Calculated properties

formula; case; theory; remark; solution energy (taking up monoclinic HfO2 and giving off monoclinic ZrO2) [eV per Hf]; ΔE_vac(doped) − ΔE_vac(undoped) with ΔE_vac taken as dopant-side face minus far face [eV]
a free-standing (001) film of 6 cation layers cut from monoclinic (P21/c) ZrO2; 2×1 cell, bare, doped with 1 Hf for Zr per 54 Å² cell, dopants in the outermost cation layer; r²SCAN+rVV10; not checked against measurements; 0.094; 0.04